Calculated properties

formula; system; method; remark; result
defect complex V_In + 2 H near the heterointerface of an amorphous HfO2 film on amorphous In2O3; 3.0 Å into the a-In2O3 from interface 1; HSE; "one site in one model; this method missed its lab check"; isotropic HFCC (17O) of the atom with the largest spin population, charge state +2 -29.8 MHz
interstitial O near the amorphous Al2O3/β-Ga2O3(-201) interface; z = 3.1 Å into a-Al2O3 (z = 0 at interface 1), bonding neighbors: q = +2, 2 Al + 1 O, and q = -2, 3 Al; HSE; "one site in one model; its depth differs with its charge; this method missed its lab check"; isotropic HFCC (17O) of the atom with the largest spin population, charge state -1 -44.8 MHz